Simulation summary

Formula; Space group; Theory; Hole DOS mass mdh [m0]; Hole effective density of states (Nv) at 300 K [cm^-3]; Valence-band separation Ev1 − Ev2 [eV]
CuSbS2; Pnma; r2SCAN+rVV10; 1.8; 6.3e+19; 0.00